DFT results

When Cs4In2SeCl9 in I4/mmm (middle pair) is calculated with DFT (PBEsol), the computed widest gap near the Fermi level is 2.038 eV and the computed gap between filled and empty levels is 0.141 eV.

When Mg$_2$InCr$_3$S$_8$ (magnesium indium chromium sulfide) in R$\bar{3}$m is calculated with DFT-LDA (remark: not the ground state), the computed widest gap near the Fermi level is 0.506 eV and the computed gap between filled and empty levels is 0.506 eV.

We ran HSE06 hybrid DFT on neutral cadmium on the mercury site in MgCd$_2$HgSe$_4$ (magnesium cadmium mercury selenide) in Pmm2 (32-atom supercell) and found that its computed widest gap near the Fermi level is 1.527 eV and its computed gap between filled and empty levels is 1.527 eV.

We ran RS-DDH on Mg$_2$Zn$_5$O$_7$ (magnesium zinc oxide) in Imm2 and found that its computed widest gap near the Fermi level is 3.724 eV and its computed gap between filled and empty levels is 3.724 eV.